Q: What does r²SCAN+rVV10 give for K₂ScSbSe₄ (R3̄m)?
A: The calculated density is 4.28 g cm⁻³, the decomposition energy (negative if stable) is 22 meV atom⁻¹ and the cohesive energy Ec is 3.78 eV/atom.

Q: What does r2SCAN give for Er₃As₅O₁₂ (P1)?
A: The calculated density is 6.17 g cm⁻³ and the decomposition energy (negative if stable) is 27 meV atom⁻¹.

Q: What does r²SCAN+rVV10 give for MgHgO₂ (R3̄m)?
A: The calculated density is 8.12 g cm⁻³, the decomposition energy (negative if stable) is 1 meV atom⁻¹ and the cohesive energy Ec is 3.80 eV/atom.

Task: estimate the r²SCAN+rVV10 result for CsAgHg₂Si₂Te₆ (P2/c).
Answer: calculated density 5.57 g cm⁻³, decomposition energy (negative if stable) 23 meV atom⁻¹ and cohesive energy Ec 2.81 eV/atom